Simulation summary

## TiFeCoGa (space group F-43m)
PBEsol results
bulk elastic modulus: 216 GPa